Simulation summary

We ran DFT-LDA on Ta2NbAsSb2 (space group Amm2, no. 38) and found that its ΔHf is -0.3 eV/atom. We ran GFN1-xTB (tight binding) on Ge5Si3 (space group Pm) and found that its wavenumber of the lowest-lying optical phonon at the Brillouin zone centre (negative if imaginary) is 53.12 cm⁻¹. When NbPd6Ga (space group P4/mmm, no. 123) (same cell size and shape as NbNi6Ga) is calculated with HSE06 hybrid DFT, the average DOS within approximately ±0.2 eV of the Fermi level is 0.135 states/eV per atom. We ran optB86b-vdW on Ba4BiP3O10 (space group P1, no. 1) and found that its calculated band gap is 2.4 eV. When AgGa3As2Se2 (space group P-4m2, no. 115) (biaxial ε∥ = -1.2%, (110) plane) is calculated with SCAN, the volume is 23 A^3/atom. We ran DFT (PBEsol) on AgSbSe (space group Pmn21, no. 31) and found that its volume is 24 A^3/atom. When Hf2AgNi (space group Amm2, no. 38) is calculated with SevenNet-0 (machine-learned potential) (remark: without LO-TO splitting), the highest Γ-point phonon frequency is 178 cm⁻¹. When ordered Sc0.5Al0.5N (space group P3m1, no. 156) (7.5 GPa) is calculated with HSE06 hybrid DFT, the calculated direct band gap is 4.536 eV. We ran EAM (force field) on Co3Al (space group Fm-3m) and found that its wavenumber of the lowest-lying optical phonon at the Brillouin zone centre (negative if imaginary) is 257.4 cm⁻¹. We ran DFT (PBEsol) on NbTa2Mo5 (space group I4/mmm, no. 139) and found that its average DOS within approximately ±0.2 eV of the Fermi level is 0.498 states/eV per atom. We ran HSE06 hybrid DFT on Zr2TiAu (space group P4/mmm, no. 123) (biaxial ε∥ = -0.8%, (100) plane) and found that its average DOS within approximately ±0.2 eV of the Fermi level is 0.630 states/eV per atom, its mean Fermi speed is 3.035 10⁵ m/s, its ΔE vs. the undeformed cell is 1.623 meV atom⁻¹ and its average of the two in-plane principal stresses (tension taken as positive) is -1.620 GPa. We ran DFT (PBEsol) on Hf3Ta3Sn2 (space group R32, no. 155) and found that its ΔHf is -0.1 eV/atom. When Nb5VMo2 (space group C2, no. 5) (-1.5% [100] uniaxial strain) is calculated with r2SCAN meta-GGA, the wavenumber of the lowest-lying optical phonon at the Brillouin zone centre (negative if imaginary) is 151.2 cm⁻¹. When MoRuCu (space group I4mm, no. 107) (same cell size and shape as TaRuCu) is calculated with r²SCAN+SOC, the average DOS within approximately ±0.2 eV of the Fermi level is 1.155 states/eV per atom and the mean Fermi speed is 2.140 10⁵ m/s. We ran DFT (PBEsol) on BePb3S2Te2 (space group R3m) and found that its ΔHf is -0.3 eV/atom. When PtAgGa6 (space group P-6m2, no. 187) is calculated with HSE12s+SOC, the calculated band gap is 0.0 eV.